Simulation summary

Ni2Al3 (space group P-3m1), randomly placed interstitial O atoms, 6.0 per 100 lattice sites, begun near sites of Ni, with those atoms pushed between the sites instead, atoms at rest, averaged over directions
functional: r2SCAN + Kubo-Greenwood on PBEsol geometries
remark: not checked against measurements; not fully relaxed
ρ0: 112 uOhm cm
specific residual resistivity of the defects ρ0/c: 19 μΩ cm per % of sites

NiAl (space group Pm-3m), Mo randomly substituted for Ni, 2.8 defects per 100 lattice sites, i.e. 6% of the Ni sublattice, static lattice, directionally averaged
functional: PBEsol + Kubo-Greenwood
ρ0: 35.4 uOhm cm
specific residual resistivity of the defects ρ0/c: 13 μΩ cm per % of sites

NiSi (space group Pnma), Ag randomly substituted for Ni, 3.1 defects per 100 lattice sites, i.e. 6% of the Ni sublattice, static lattice, directionally averaged
functional: PBEsol + Kubo-Greenwood
remark: the extrapolation to zero broadening is over 20% unsure; may be somewhat high, as the method gives the perfect crystal a resistivity too
ρ0: 5.6 uOhm cm
specific residual resistivity of the defects ρ0/c: 1.8 μΩ cm per % of sites

Mo (space group Im-3m), W randomly substituted for Mo, defect-to-lattice-site ratio 6.0:100, frozen ions, orientationally averaged
functional: LDA + Kubo-Greenwood on PBEsol geometries
remark: the extrapolation to zero broadening is over 20% unsure; may be somewhat high, as the method gives the perfect crystal a resistivity too; spin-orbit coupling, which is left out, would probably raise it
ρ0: 0.35 uOhm cm
specific residual resistivity of the defects ρ0/c: 0.058 μΩ cm per % of sites

Ir (space group Fm-3m), W randomly substituted for Ir, defect-to-lattice-site ratio 2.9:100, frozen ions, orientationally averaged
functional: PBEsol + Kubo-Greenwood
remark: spin-orbit coupling, which is left out, would probably raise it
ρ0: 5.9 uOhm cm
specific residual resistivity of the defects ρ0/c: 2.0 μΩ cm per % of sites

TiSi2 (space group Fddd), F randomly substituted for Si, 2.9 defects per 100 lattice sites, i.e. 4% of the Si sublattice, static lattice, directionally averaged
functional: r2SCAN + Kubo-Greenwood on PBEsol geometries
ρ0: 82.6 uOhm cm
specific residual resistivity of the defects ρ0/c: 29 μΩ cm per % of sites

amorphous-phase Ru54Si36N10, melt-quench model, fixed atomic positions
functional: LDA + Kubo-Greenwood on PBEsol geometries
remark: the same calculation in r2SCAN missed its lab check on glasses; quenched so fast that a real film may be bonded otherwise; a learned potential made the glass
ρ_res: 234 uOhm cm

CuAl2 (space group I4/mcm), Rh randomly substituted for Cu, 11.9 defects per 100 lattice sites, i.e. 36% of the Cu sublattice, static lattice, directionally averaged
functional: PBEsol + Kubo-Greenwood
ρ0: 22.4 uOhm cm
specific residual resistivity of the defects ρ0/c: 1.9 μΩ cm per % of sites

Al3Sc (space group Pm-3m), Cu randomly substituted for Al, 2.9 defects per 100 lattice sites, i.e. 4% of the Al sublattice, static lattice, directionally averaged
functional: PBEsol + Kubo-Greenwood
ρ0: 9.9 uOhm cm
specific residual resistivity of the defects ρ0/c: 3.4 μΩ cm per % of sites

Rh (space group Fm-3m), As randomly substituted for Rh, defect-to-lattice-site ratio 2.9:100, frozen ions, orientationally averaged
functional: LDA + Kubo-Greenwood on PBEsol geometries
ρ0: 11.5 uOhm cm
specific residual resistivity of the defects ρ0/c: 4.0 μΩ cm per % of sites